{"formula": "Ru interstitial in amorphous SiOCN with an H content of 11%", "case": "charge 0, mean over cells' lowest sites", "xc": "DFT-r2SCAN", "remark": "the glass is a bond-switching model", "net atomic charge of Ru from Bader analysis [e]": -0.15, "total spin moment of the cell [Bohr magnetons]": 0.7}